Compound & Case & Method & Remark & Result \\
\hline
substrate-free HfO₂ film with a thickness of 6 cation layers, cut parallel to the (001) plane of the polar Pca21 crystal & polar axis along c, 1×2 cell of 52 Å² with 1 Mg on Hf sites in the middle layers, 1 O vacancy, and 2 each of OH⁻ added on the positive face and H⁺ on the negative face & r²SCAN+rVV10 & not checked against measurements; the doped film is only metastable; includes a lasting rearrangement of the host; includes a rearrangement of a face & solution energy (taking up rock-salt MgO and giving off monoclinic HfO2) 0.543 eV per Mg \\
freestanding anatase-phase (I41/amd) TiO₂ nanosheet with (101) faces and 6 cation layers & p(2×1), clean surfaces, 1 substitutional Mg at Ti sites with 1 O vacancy per 39 Å² cell, dopants in the surface cation layer & LDA on r²SCAN+rVV10 geometries & not checked against measurements & solution energy (taking up rock-salt MgO and giving off rutile TiO2) 0.736 eV per Mg; change on doping in the vacuum-level step (face near the dopants minus far face) -0.51 eV \\